DFT results

Compound; Case; Method; Remark; Segregation energy at the most stable site, relative to a substitutional site in bulk RuAl (negative = favorable segregation) [eV]
Ti substituting for Ru at the Σ3 (112)[1-10] symmetric tilt grain boundary in CsCl-type RuAl; one solute atom per 0.87 nm²; RPBE; not checked against measurements; -0.76